Calculated properties

Within r²SCAN, C2SiTi2V (P63mc, #186) is found to have a density of states within about 0.4 eV of the Fermi level of 0.385 states/eV per atom.

Within r2SCAN+D4, As3Ca4Cu4Sb (I4mm, #107) (at 20 GPa) is found to have a density of states within about 0.4 eV of the Fermi level of 0.107 states/eV per atom.

Within BEEF-vdW, paramontroseite VO2 (Pnma) (+5.4% shear strain between [001] and [100]) is found to have a density of states within about 0.4 eV of the Fermi level of 0.534 states/eV per atom, a spin polarisation near the Fermi level of 96.87 %, a largest spin moment on one atom of 1.077 μB, an energy relative to the unstrained cell of 4.524 meV/atom and a shear stress of 2.399 GPa.

Within DFT-LDA, InLu2S3Sc6 (C2/m, #12) is found to have a density of states within about 0.4 eV of the Fermi level of 1.031 states/eV per atom.

AlLu2Pt2 (C2/m, #12) was studied in r2SCAN+SOC, where its density of states within about 0.4 eV of the Fermi level equals 0.586 states/eV per atom.

Within r²SCAN, Ce4Ge3Mn4Si (I4mm, #107) (at 15 GPa) (remark: doubtful: two programs disagree under PBEsol) is found to have a density of states within about 0.4 eV of the Fermi level of 1.425 states/eV per atom.

HfInZnZr (I4/mmm, #139) was studied in r²SCAN, where its density of states within about 0.4 eV of the Fermi level equals 0.744 states/eV per atom, its highest zone-centre vibration of the computed cell equals 205.5 cm⁻¹ and its energy of mixing from Zr2ZnIn and Hf2ZnIn in the P4/mmm structure equals -2.924 meV/atom.

Hf2Co4AgAu (I4/mmm) was studied in DFT-LDA, where its density of states within about 0.4 eV of the Fermi level equals 0.900 states/eV per atom, its spin polarisation near the Fermi level equals -48.34 % and its largest spin moment on one atom equals 0.467 μB.